Computed values

## IrCs4O4(010) [C2/m], 10.0 Å film
PBEsol results
E_surf: 0.45 J/m²